- Hg2SeTe (P3m1), substitutional Mn impurity at the Hg site (Mn_Hg) (next to 1 Se and 3 Te), 1 in 18: PBE0 theoretical largest Eg near the Fermi energy 1.128 eV, theoretical HOMO-LUMO gap 1.128 eV, maximum spin magnetic moment on a single atom 4.371 μ_B
- Cr3Si-type Mo3Os: DFT-PBEsol D(E) averaged from about 0.4 eV below to about 0.4 eV above EF 0.959 states/eV per atom